formula, case, method, remark, transition-state energy relative to the separately adsorbed products [eV]
HBr(ads) → Br(ads) + H(ads) on Mo(110) with 6.2 Br atoms per nm² preadsorbed, 1.12 nm² cell, RPBE//rev-vdW-DF2, the saddle is mainly another motion than the bond's breaking, 2.12